DFT results

H-covered Si0.75Ge0.25(001)-2×1, strained to the lattice of Si (−1.0%), reaction H* + H* → H2(g) (recombinative desorption) at the two atoms of one dimer (Si-H and Si-H), 2.36 nm² cell | rev-vdW-DF2//r2SCAN+rVV10 (remark: r2SCAN+rVV10 missed its lab check on barriers; one random arrangement of the alloy) | E$_{act}$: 2.50 eV | reverse activation energy from the adsorbed products: 0.66 eV